DFT-r2SCAN gives Sr₁₁Si₄O₁₉ in I4̄m2, #119 a calculated bandgap energy of 2.7 eV.

DD-RSH-CAM with spin-orbit coupling gives CdIn₂GeN₄ in I4̄2m, #121 a calculated bandgap energy of 1.2 eV.

DFT-HSE06 gives Ag₂O(SO₄)₂ in I4₁md, #109 a calculated bandgap energy of 2.1 eV.

DFT-HSE06 gives TiPdGe in F4̄3m, #216 a calculated bandgap energy of 1.0 eV.